Computed values

## amorphous InGaZnO₄, O atom (bonded to 1 In, 1 Ga and 1 Zn; 3.94 Å from the defect) at interstitial H (charge -1; as a hydroxyl; nearest metals Zn at 2.6 Å, Zn at 2.7 Å, In at 2.7 Å, In at 2.9 Å and Zn at 3.4 Å)
HSE06 on r²SCAN geometries results
remark: such values missed their lab check; a learned potential made the glass; it may ionize in a larger cell; metals trap two of the electrons, and in HSE06 such forms are almost never as stable as charge +1
electric quadrupole coupling constant C_Q of the O-17 nucleus: 5.87 MHz

## amorphous InGaZnO_x (In/Ga/Zn molar ratio 5/1/6), O atom (bonded to 1 Ga and 3 Zn; 2.75 Å from the defect) at an O vacancy holding one H (charge +1; as H on metal; the missing O was bonded to 1 In, 1 Ga and 1 Zn; nearest metals Ga at 1.8 Å, Zn at 2.0 Å, In at 2.5 Å, Zn at 3.3 Å and In at 3.8 Å)
r²SCAN results
remark: such values missed their lab check; a learned potential made the glass
electric quadrupole coupling constant C_Q of the O-17 nucleus: -3.38 MHz
η_Q: 0.42

## amorphous InGaZnO_x (In/Ga/Zn molar ratio 4/1/1), O atom (bonded to 3 In and 1 Ga; 3.41 Å from the defect) at interstitial H (charge -1; as H on metal; nearest metals In at 1.8 Å, In at 2.0 Å, In at 2.4 Å, In at 3.2 Å and In at 3.6 Å)
r²SCAN results
remark: such values missed their lab check; a learned potential made the glass; the structure isn't a minimum in HSE06; usually not the lowest form at this charge; includes a lasting rearrangement of the glass
electric quadrupole coupling constant C_Q of the O-17 nucleus: 1.89 MHz
η_Q: 0.80

## amorphous In₂O₃, O atom (bonded to 4 In at 2.06 to 2.28 Å), melt-quench model no. 4, without defects
HSE06 on r²SCAN geometries results
remark: such values missed their lab check; a learned potential made the glass
electric quadrupole coupling constant C_Q of the O-17 nucleus: -2.69 MHz

## amorphous In-Ga-Zn oxide (In:Ga:Zn = 3:2:1), O atom (of a hydroxyl; neighbours Ga at 1.87 Å (which has 4 O), In at 2.07 Å (6 O); H at 1.019 Å; 1.02 Å from the defect) at interstitial H (charge +1; as a hydroxyl; nearest metals Ga at 2.4 Å, In at 2.6 Å, In at 2.9 Å, In at 2.9 Å and In at 3.1 Å)
HSE06 on r²SCAN geometries results
remark: such values missed their lab check; a learned potential made the glass; includes a lasting rearrangement of the glass
electric quadrupole coupling constant C_Q of the O-17 nucleus: 5.45 MHz
η_Q: 0.50

## amorphous In-Ga-Zn oxide (In:Ga:Zn = 4:2:3), O atom (bonded to 1 In and 2 Zn; to 1 In and 3 Zn without the defect; 2.32 Å from the defect) at an O vacancy (charge +2; the missing O was bonded to 2 In, 1 Ga and 1 Zn; nearest metals Zn at 1.8 Å, Ga at 2.5 Å, In at 2.6 Å, In at 2.7 Å and Zn at 3.5 Å)
LAK on r²SCAN geometries results
remark: such values missed their lab check; a learned potential made the glass; the structure isn't a minimum in HSE06
electric quadrupole coupling constant C_Q of the O-17 nucleus: 3.98 MHz